First-principles data

* H_i near the HfO<sub>2</sub>/SiO<sub>2</sub>/Si<sub>0.75</sub>Ge<sub>0.25</sub>(001) interface (Si<sub>0.75</sub>Ge<sub>0.25</sub> strained to Si), 0.6 Å into the Si0.75Ge0.25 from interface 1, the upper (001) face of Si0.75Ge0.25 against SiO2, bonded to 2 Si at charge +1, bonded to 1 Si at charge -1: TASK (remark: one site in one model; shallow levels aren't counted; its rebonding leaves an atom further out short of a bond) preferred charge state in the p-type limit (Fermi level at the Si<sub>0.75</sub>Ge<sub>0.25</sub> VBM) 1 e, thermodynamically stable charge state at E<sub>F</sub> = E<sub>CBM</sub> in Si<sub>0.75</sub>Ge<sub>0.25</sub> -1 e
* Au on Si's site with added H near the interface of SiO2 on Si0.75Ge0.25(001) strained to Si, z = 3.6 Å into Si<sub>0.75</sub>Ge<sub>0.25</sub>, with z = 0 at interface 1: TASK (remark: one site in one model; shallow levels aren't counted) preferred charge state in the p-type limit (Fermi level at the Si<sub>0.75</sub>Ge<sub>0.25</sub> VBM) 0.00 e, thermodynamically stable charge state at E<sub>F</sub> = E<sub>CBM</sub> in Si<sub>0.75</sub>Ge<sub>0.25</sub> -2 e
* Si vacancy close to the interface of a Si<sub>0.75</sub>Ge<sub>0.25</sub> epilayer pseudomorphically strained to Si(001), 3.4 Å from interface 1 on the Si side: HSE (remark: one site in one model; shallow levels aren't counted; a nearby site is lower; a lower state of another sort isn't counted) preferred charge state in the p-type limit (Fermi level at the Si<sub>0.75</sub>Ge<sub>0.25</sub> VBM) 0.00 e, thermodynamically stable charge state at E<sub>F</sub> = E<sub>CBM</sub> in Si<sub>0.75</sub>Ge<sub>0.25</sub> -2 e